MoWHf2N4 (C2/m, #12), external pressure of 1.5 GPa by r²SCAN -> volume 11 Å³ per atom
MoSnSe4 (P3m1, #156) by r²SCAN+rVV10 -> volume 24 Å³ per atom